DFT results

[HSE06] ordered Hf0.5Zr0.5O2 (Pc, no. 7), Ta(Hf)–Y(Zr) complex, polar orthorhombic phase, Hf and Zr in alternate (001) planes, charge -1, spin 1/2, about C1 symmetry, nucleus: O with 1 Ta at 2.04 Å, 1 Zr at 2.14 Å and 1 Hf at 2.16 Å, 2.04 Å from the atom with the most spin: PAW-sphere p spin population of the atom = 0.004 electrons
[transition-state theory on RPBE//r2SCAN+rVV10] otherwise clean GaAs(001)-c(4×4)α, reaction C(CH3)3* → H* + CH2C(CH3)2(g) (β-hydride elimination; the group's β H atom goes to a surface Ga atom that is two bonds from its site) at the two atoms of one dimer (Ga-C(CH3)3 and bare As), the dimer is the middle one of its block, 1.28 nm² cell (remark: not checked against measurements): base-10 logarithm of the barrier-crossing rate constant in s⁻¹ at 400 °C = 0.4, base-10 logarithm of the barrier-crossing rate constant in s⁻¹ at 550 °C = 2.7, base-10 logarithm of the barrier-crossing rate constant in s⁻¹ at 700 °C = 4.4
[HSE06] near-interface H interstitial at Al2O3 on In0.5Ga0.5As(110), 0.1 Å into the In0.5Ga0.5As from interface 2, the lower (110) face of In0.5Ga0.5As against Al2O3, bonded to 1 As at charge +1, bonded to 1 Ga at charge -1, Fermi level at the VBM of In0.5Ga0.5As, against H2 molecules (remark: one site in one model; not checked against measurements): defect formation energy in charge state 0 = 1.17 eV, defect formation energy in charge state -1 = 1.21 eV
[r²SCAN] amorphous Ga-Zn oxide (Ga:Zn = 1:5), O atom (bonded to 4 Zn; 3.15 Å from the defect) at interstitial H (charge +1; as a hydroxyl; nearest metals Zn at 2.3 Å, Zn at 2.5 Å, Zn at 2.5 Å, Zn at 2.6 Å and Zn at 2.7 Å) (remark: such values missed their lab check; a learned potential made the glass): ¹⁷O quadrupolar coupling constant C_Q = -1.58 MHz, electric field gradient asymmetry parameter = 0.35
[r2SCAN+rVV10] β-Si3N4(0001) with surface densities of 6.0 nm⁻² for NH2 and 6.0 nm⁻² for NH, band of the antisymmetric C-H stretch of CH3 bonded to N (the lower in wavenumber of 2 such; 2 modes per cell) at the reacting site after the step N-H* + Mo(NtBu)2(NMe2)2 → N-Mo(NtBu)2(NMe2)* + HNMe2, slab model with a cell area of 1.5 nm² (remark: the product may have lower forms): mean internuclear distance r of the bonds taking part in the stretch = 1.100 angstrom, longitudinal interatomic force constant (Cartesian IFC) of the bond = 27.7 eV/Å²
[r²SCAN] Al on Hf's site near the interface of monoclinic HfO2(001) on amorphous SiO2, 0.6 Å into the monoclinic HfO2 from interface 2, at a site bonded to 7 O, Fermi level at the VBM of monoclinic HfO2, against fcc Al and hcp Hf (remark: one site in one model; not checked against measurements): defect formation energy in charge state 0 = 4.55 eV, defect formation energy in charge state -1 = 5.02 eV
[HSE06 on r2SCAN geometries] F-doped α-Ga2O3 (R-3c) with 2.08% of the O sites substituted (1.3×10²¹ cm⁻³), regularly spaced neutral dopants, constrained to the pristine r2SCAN cell, no SO coupling (remark: not checked against measurements): free electrons per dopant = 1, computed E_g (undoped host) = 4.616 eV
[PBEsol with a finer k-mesh on r2SCAN+rVV10 geometries] wurtzite-phase AlN (0001) layer between two grounded Ru (0001) contacts, 8 cation planes thick, hcp Ru strained to fit the film, abrupt single-domain model, with 1/3 N removed for each outermost cation at its top interface, at the bottom electrode (remark: the same calculation in r2SCAN+rVV10 missed its lab check; a band edge may be pinned at the Fermi level; includes any change in the interface's bonding): ferroelectric modulation of the electron barrier height (polarisation away from minus towards the electrode) = -0.21 eV
[r2SCAN ΔSCF on r2SCAN+rVV10 geometries] hydroxylated α-Al2O3(0001) surface with 15.3 bridging OH groups per nm², O atom (in a molecule with no bond to the surface; bonded to H and O; accepting an H bond from O, donating an H bond to O) of intact adsorbed H2O2, adsorption density 0.73 nm⁻² (remark: not checked against measurements; less sure, as electrons probably drifted into a level that the hole pulls down): chemical shift ΔE_b of the O 1s photoelectron line, referred to O attached to H and a second O in gas-phase H2O2 = -2.67 eV, O 1s CLS final-state component relative to gas-phase H2O2 O bound to H and O = -1.69 eV
[LC-ωPBE-D3(BJ)/SMD//B3LYP-D4 with no outer waters] aqueous conversion of [WO2(C2H3O2)(OH)(H2O)2] (distorted octahedral, singlet, ligand bound by 1 carboxyl O) to [WO2(C2H3O2)(OH)(H2O)] (octahedral, singlet, ligand bound by 2 carboxyl O), balanced by liquid water; ligand, in any protonation state: acetate (remark: not checked against measurements): ΔG°(25 °C) = -6.0 kJ mol⁻¹
[HISS] O vacancy with 2 neighboring O replaced by 2 N, near the a-Al2O3/a-In3GaZn2O8 interface, 0.4 Å from interface 1 on the amorphous In3GaZn2O8 side (remark: one site in one model; the glass itself may hold the carrier; involves a charge at which two N have bonded as N2 or its anion; includes a wider rearrangement of the stack; an unsure charge correction; the same calculation in HSE06 missed its lab check): E(+5/+1) − E_V, with E_V of amorphous In3GaZn2O8 = 2.32 eV
[transition-state theory on r2SCAN+rVV10 with RPBE's prefactor] single Co adatom at a close-packed step of Ni(100) (remark: this method missed its lab check on barriers; the prefactor is assumed, and may be tenfold off): push-out rate per path for descending the step at 25 °C = 0.0056 s⁻¹, push-out rate per path for descending the step at 100 °C = 5.6 s⁻¹, push-out rate per path for descending the step at 250 °C = 15000 s⁻¹, push-out rate per path for descending the step at 400 °C = 1.1e+06 s⁻¹
[r²SCAN] NiSi2 (Fm-3m, no. 225), Zn diffusion via vacancies, substitutional on the Si site, paired with V_Si (remark: not checked against measurements; an upper bound; activation energies built on it missed their lab check): 3D migration barrier = 1.43 eV, highest saddle-point energy for solute jumps, relative to the most stable solute–vacancy pair = 1.03 eV
[r²SCAN] Ti2N (P42/mnm, no. 136), anti-rutile-type structure, in tension along [100], other stresses relaxed: shortest Ti–N bond length at peak stress among bonds present in the unstrained crystal = 2.01 angstrom, maximum Ti–N bond length at peak stress (bonds as defined in the unstrained crystal) = 2.62 angstrom
[TASK] interstitial hydrogen close to the interface of SiO2 with the (11-20) face of 4H-SiC, depth of 2.2 Å in amorphous SiO2 from interface 1, 1 O neighbor(s) in charge state +1, 1 O neighbor(s) in charge state -1 (remark: one site in one model; includes a wider rearrangement of the stack; the defect moves or rebonds away from this site; the H stays a proton, with its electrons on the stack's own atoms; its depth differs with its charge; the same calculation in HSE06 missed its lab check): defect effective U parameter centered on charge state 0 = -2.53 eV
[HSE06-D3(BJ) on r2SCAN+rVV10 geometries] parallel bilayer of boron phosphide midway between Ab Bc and Ab Ca stacking, atomic planes listed from the bottom, A/B/C for anions and a/b/c for cations (remark: not checked against measurements; sensitive to the layer spacing, which this method didn't relax): energy relative to Ab Bc stacking = 11.96 meV per unit cell